reaction Co(CO)3(NO)* → Co(CO)3* + NO* on Co/Si-terminated CoSi(100) precovered with 6.8 Cl per nm², in-plane cell area 1.17 nm² by optB88-vdW//rev-vdW-DF2 (remark: the same calculation in rev-vdW-DF2 missed its lab check on clean surfaces' barriers; the surface itself rearranges; a bond is so stretched that an adsorbate may be little more than its pieces; the layer rearranges into a higher form than its reference, and a lower one may exist) → energy barrier for the surface reaction from the adsorbed initial state 1.25 eV
low-density a-InGaZnO4 (ρ = 5.24 g/cm³), O atom (bonded to 1 In, 2 Ga and 1 Zn; to 2 Ga and 1 Zn without the defect; 2.77 Å from the defect) at an O vacancy (charge +2; the missing O was bonded to 2 In and 1 Zn; nearest metals In at 2.0 Å, In at 2.1 Å, Zn at 2.3 Å, Ga at 3.1 Å and Zn at 3.2 Å) by LAK on r2SCAN geometries (remark: such values missed their lab check; a learned potential made the glass; includes a lasting rearrangement of the glass; the sign means little, as η is near 1) → ¹⁷O C_Q -2.19 MHz